Calculated properties

1. low cristobalite (SiO₂), +4.5% shear strain between [001] and [100]: LDA energy relative to the unstrained structure 6.069 meV atom⁻¹, shear stress 3.014 GPa